{"compound": "YPo", "space_group": "Fm-3m", "method": "HSE06", "remark": "doubtful: it includes the strain energy of another functional's geometry", "ΔE_f [eV per atom]": -1.15}